Q: What does DFT (PBEsol) give for sanmartinite (ZnWO$_{4}$)?
A: The computed band gap is 2.79 eV.

Q: What does DFT (PBEsol) give for AuFrKLiTe2 [#156]?
A: The formation energy is -0.80 eV/atom.

Q: What does r2SCAN meta-GGA give for Ba2AgCuTe2F2 [P-4m2]?
A: The formation energy is -2.16 eV/atom.

Task: estimate the optB88-vdW result for MnF$_{2}$ [#125].
Answer: magnetic moment 0.01 μB/atom

Q: What does r2SCAN meta-GGA give for ordered HgBeSe$_{0.5}$Te$_{1.5}$ [#156]?
A: The lattice constant a is 4.217 Å, the lattice constant c is 14.24 Å, the density is 6.670 g/cm³ and the mean distance to the nearest neighbour is 2.526 Å.

Q: What does DFT (PBEsol) give for YPtNi$_{3}$Pd [#74]?
A: The formation energy is -0.46 eV/atom.

Task: estimate the PET-MAD-S 1.6 (machine-learned potential) result for SnGe3Si10 [R3m] (remark: without LO-TO splitting).
Answer: highest zone-center phonon 496 cm-1

Task: estimate the PET-OMat-S (machine-learned potential) result for Ti$_{6}$W$_{5}$Ru [#71].
Answer: volume 15.8 Å³/atom

Task: estimate the PBEsol+D3(BJ) result for NaGaGeO4 [I-4] (remark: doubtful: it relaxed to a cell whose proportions differ from the given one's by over 8%).
Answer: hole mass (harmonic mean over directions) 1.234 m_e, shear modulus (Hill average) 22.51 GPa, Young's modulus (Hill average) 58.06 GPa, elastic constant C11 111.8 GPa and elastic constant C12 30.90 GPa

Q: What does DFT (PBEsol) give for FeRuPt$_{4}$Ni$_{4}$ [#99] (-0.75% biaxial strain in the (110) plane)?
A: The computed band gap is 0.00 eV.

Q: What does MACE-MPA-0 (machine-learned potential) give for In$_{5}$GaN$_{3}$As$_{3}$ [#156] (at 20 GPa)?
A: The volume is 15.2 Å³/atom.

Task: estimate the DFT-LDA result for Hf$_{4}$ZrRh [#123] (+0.5% uniaxial strain along [001]).
Answer: reflectance at 589 nm 55.64 %, refractive index at 589 nm 3.292, extinction coefficient at 589 nm 3.356, refractive index at 193 nm 1.198 and extinction coefficient at 193 nm 2.282